First-principles data

When CoSi2 (Fm-3m) is measured, the work function is 4.62 eV (polycrystal). The (111) surface of fluorite-type CoSi2 (space group Fm-3m) (9.2 Å film) was studied in PBE, where its work function equals 5.21 eV.

Within PBE, SnGeC2 (space group No. 160) is found to have a shear modulus (Hill average) of 104.8 GPa, a Young's modulus (Hill average) of 251.7 GPa, an elastic constant C11 of 292.2 GPa, an elastic constant C12 of 69.27 GPa, an elastic constant C13 of 51.38 GPa and an elastic constant C33 of 336.4 GPa.

Neutral V_{Mg} (site 1 of 2) in Mg2CdZn3Se6 (space group No. 156) (36-atom supercell) was studied in PBEsol, where its mean outward shift of the defect site's first shell of neighbours equals -0.207 Å and its largest shift of a host atom equals 0.228 Å.

Ba7SrZn4S12 (space group No. 6) was studied in PBE, where its mean distance from Sr to its 7 nearest neighbours equals 3.136 Å and its mean distance from Ba to its 7 nearest neighbours equals 3.234 Å.

Within PBE+D3(BJ), In3Ga3Se4Te2 (space group Cm) is found to have a volume of 28.6 Å³/atom.

Within r²SCAN+D4, a nanosheet of InGaSe2 (space group No. 186) (1L) is found to have a formation energy of -0.60 eV/atom.

an Al2PSb(11-20) slab (space group No. 160) (8.3 Å slab) was studied in r2SCAN, where its mean distance to the nearest neighbour equals 2.419 Å, its distance between the film's outermost nuclei equals 7.245 Å and its shortest distance between two atoms equals 2.322 Å.

When Na3Sb (P63/mmc) is measured, the ionisation energy is 3.1 eV (film, photoelectric threshold energy, photoemission threshold). Within PBE, a Na3As-type Na3Sb(10-10) slab (4.6 Å slab) is found to have an ionization energy of 2.78 eV.

Hf2Zr2C3N (space group No. 166) was studied in PET-OMat-S (machine-learned potential), where its lowest optical phonon at the zone centre (negative if imaginary) equals 83.34 cm⁻¹.

Within r²SCAN+rVV10, Sb_{S} (site 1 of 4) in NbMo3S8 (space group No. 25) (1 out of 16) is found to have a density of states within about 0.4 eV of the Fermi level of 0.247 states/eV per atom.

Within HSEsol, a CsKPtCl3Br3(11-20) slab (space group No. 160) (11.2 Å slab) is found to have a theoretical band gap of 2.76 eV.

a L10 PtNi(110) slab (space group No. 123) (9.5 Å slab) was studied in MEAM (force field), where its surface energy equals 2.18 J/m2.

Within r²SCAN+rVV10, a nanosheet of WMoSe4 is found to have an ionization energy of 5.47 eV.

A neutral As-on-Ge antisite (site 2 of 2) in Ge3As4 (space group P31c) (28-atom cell, Ge-rich) was studied in MS2 (remark: doubtful: it includes the strain energy of another functional's geometry), where its formation energy equals 0.31 eV.

Within PET-OMAD-S (machine-learned potential), Mo2WVS8 (space group No. 25) (remark: doubtful: it includes the strain energy of another functional's geometry) is found to have a formation energy of -0.97 eV/atom.

Within PBE+D3(BJ), neutral V_{S} (site 5 of 6) in WMo3S6Se2 (space group No. 156) (36-atom host supercell, chemical potentials taken from the elemental phases) is found to have a formation energy of 3.32 eV.

Within PBE, the (001) surface of ZnSnO3 (space group C2/m) (18.0 Å film) is found to have a surface energy of 0.58 J/m2.

In the lab, GaSb (F-43m) shows an ionisation energy of 4.8 eV (photoemission threshold). a wurtzite GaSb(11-20) slab (space group No. 186) (10.8 Å slab) was studied in PBE, where its ionization energy equals 4.55 eV.

Experimentally, bulk Cu2O (cuprite, Pn-3m) has a band gap of 2.2 eV. a Cu2O(111) slab (space group No. 224) (9.9 Å slab) was studied in PBE, where its theoretical band gap equals 0.53 eV.

In5P4As (space group No. 160) was studied in MACE-MPA-0 (machine-learned potential), where its volume equals 27.3 Å³/atom.

A nanosheet of ZrSSe (space group No. 156) (1L) was studied in PBE+D3(BJ), where its mean electron effective mass equals 0.41 m_e.

Within PBEsol, a CsKH2F4(100) slab (space group No. 97) (8.9 Å slab) (remark: doubtful: the cells may differ in a second way, such as a distortion that only some of them made, so their differences needn't come from the stated change) is found to have an ionization energy of 7.54 eV.

Within r2SCAN, the (010) surface of Ni2GeSi (space group P21/m) (6.8 Å film) (remark: doubtful: it includes the strain energy of another functional's geometry) is found to have a surface energy of 1.75 J/m2.

Within rev-vdW-DF2, a sheet of SnPt2S2Se4 (space group C2) (1 layer) is found to have an electron affinity of 4.52 eV.

Within r2SCAN, a FeMn(110) slab (space group No. 221) (5.9 Å slab) (remark: doubtful: two programs disagree under PBEsol) is found to have a largest spin moment on one atom of 3.889 μB.

Within PBE, neutral V_{Be} in BeZnSe2 (space group No. 156) (36-atom host supercell, chemical potentials taken from the elemental phases) is found to have a formation energy of 2.93 eV.

NiBi2 (space group C2/m) was studied in PBE, where its density of states within about 0.2 eV of the Fermi level equals 0.482 states/eV per atom, its shear modulus (Hill average) equals 19.51 GPa, its Young's modulus (Hill average) equals 51.36 GPa, its Poisson's ratio (Hill average) equals 0.316, its longitudinal speed of sound in a polycrystal equals 2.585 km/s and its transverse speed of sound in a polycrystal equals 1.341 km/s.

Within HSE06, a β-PtI2(010) slab (space group No. 14) (12.8 Å slab) is found to have an electron affinity of 4.97 eV.

Within PBEsol, BaTa3O6 (space group No. 8) is found to have a lattice constant a of 7.282 Å, a lattice constant b of 12.18 Å and a lattice constant c of 2.849 Å.

Within PBEsol, InGaAs2 (space group No. 1) is found to have a theoretical gap between filled and empty levels of 0.000 eV.

Sc2TiSiO7 (space group No. 8) was studied in PBEsol, where its volume equals 12.2 Å³/atom.

Within SevenNet-0+D3(BJ) (machine-learned potential), LaScBi2Al4O12 (space group No. 111) (remark: doubtful: the cell and its end members may not have kept one structure) is found to have an energy of mixing from LaBiAl2O6 and ScBiAl2O6 in the P42/mcm structure of -6.513 meV/atom.